Calculations on a parallel bilayer of GaS in AbbA AbbA stacking (under 8 GPa of vertical compressive stress, atomic planes lettered upward, capitals mark anions) with optB86b-vdW (remark: not checked against measurements) yield an energy/enthalpy difference from AbbA BccB stacking of 399.64 meV per unit cell and an interlayer separation measured between the facing planes of atoms of 3.114 Å.